DFT results

Compound & Case & Theory & Remark & Result \\
\hline
a-HfO2 with an OH site density of 6.7 sites/nm² & reaction HfCl4 → HfCl3* + Cl* at a full inhibitor layer of butanoic acid (bound by nPrCOOH + OH* → C4H7O2* + H2O; 5.0 per nm²), 1.19 nm² surface unit cell & HSE06-D3(BJ)//r2SCAN+rVV10 & not checked against measurements; one patch of a glass that a learned potential made; the inhibitors move aside, over an unknown barrier; the top may be a constrained point on the way into the layer; the top of the way in, as none of the reaction's own was located & ΔE‡ relative to the separated reactants 0.66 eV; inhibitor-induced shift in transition-state energy (inhibited minus uninhibited surface, each at its best site) 3.03 eV \\
bare tungsten(110) & reaction [C6H6N]* + TaCl5 → Cl* + [C6H6N]TaCl4* at a full inhibitor layer of aniline (bound by aniline → C6H6N* + ½ H2; 2.7 per nm²), 1.48 nm² surface unit cell & r2SCAN+rVV10 & not checked against measurements; an unconfirmed saddle & ΔE‡ relative to the separated reactants -1.11 eV; surface reaction barrier starting from the adsorbed state 0.20 eV \\